First-principles data

Formula; Case; Functional; Remark; Result
reaction Ru(dmbd)(CO)3* → Ru(CO)3* + dmbd* on Ru(0001) precovered with 0.6 dmbd per nm²; 1.59 nm² cell, dmbd: 2,3-dimethylbutadiene; optB88-vdW//rev-vdW-DF2; "the same calculation in rev-vdW-DF2 missed its lab check on clean surfaces' barriers; a ligand is bound by another atom than usual; DFT didn't follow the whole path"; activation energy (Ea) relative to the adsorbed reactant state 1.35 eV
reaction cyclo[CH(SiI2)CHCHCHCH]* → cyclo[CH(SiI)CHCHCHCH]* + I* on Si-terminated TiSi(210) (axes b < c < a); -; r2SCAN+rVV10//rev-vdW-DF2; the same calculation in rev-vdW-DF2 missed its lab check; activation energy (Ea) relative to the adsorbed reactant state 0.02 eV
surface reaction SiCl3OC(CH3)(CHC(CH3)(O))(ads) → SiCl2OC(CH3)(CHC(CH3)(O))(ads) + Cl(ads) on IrSi(011) with Si termination (b < a < c setting); -; r2SCAN+rVV10//rev-vdW-DF2; "the same calculation in rev-vdW-DF2 missed its lab check; a lower, chelated state may have been missed"; activation energy (Ea) relative to the adsorbed reactant state 0.85 eV
dissociation of adsorbed Mo(C2H5)Cl3 into adsorbed Mo(C2H4)Cl3 and H on Mo(110); -; rev-vdW-DF2; "this method missed its lab check; a bond is so stretched that an adsorbate may be little more than its pieces"; activation energy (Ea) relative to the adsorbed reactant state 0.59 eV
the reaction Al(CH3)3* → Al(CH3)2* + CH3* on Al/Sc-terminated Al3Sc(111) precovered with 16.4 Al per nm²; 1.16 nm² cell; r2SCAN+rVV10//rev-vdW-DF2; "the same calculation in rev-vdW-DF2 missed its lab check on clean surfaces' barriers; the surface itself rearranges; an adsorbed state may be short-lived; only an estimate, as no saddle converged"; activation energy (Ea) relative to the adsorbed reactant state 0.07 eV
the reaction CCHC* → CHC* + C* on Rh(111); -; optB88-vdW//rev-vdW-DF2; the same calculation in rev-vdW-DF2 missed its lab check; activation energy (Ea) relative to the adsorbed reactant state 1.13 eV
the reaction Mo((CH3)3CN)2(N(CH3)2)N* → Mo((CH3)3CN)2N* + N(CH3)2* on Mo/N-terminated β-Mo2N(001); -; optB88-vdW//rev-vdW-DF2; "the same calculation in rev-vdW-DF2 missed its lab check; the program warned about an electronic state"; activation energy (Ea) relative to the adsorbed reactant state 0.74 eV
dissociation of adsorbed CH3C(CH2)OH into adsorbed CH2C(CH2)OH and H on Cu(111); -; rev-vdW-DF2; this method missed its lab check; "activation energy (Ea) relative to the adsorbed reactant state 1.17 eV; TS energy vs. gas-phase reactant 0.56 eV"